r²SCAN gives Ni6SiTi [P4/mmm] (cell parameters taken from VNi6Si) a DOS near EF (about ±0.2 eV) of 0.392 states/eV per atom.
vdW-DF3-opt2 predicts that Al2Au2Sc3Zn2 [Cm] has a DOS near EF (about ±0.2 eV) of 0.637 states/eV per atom.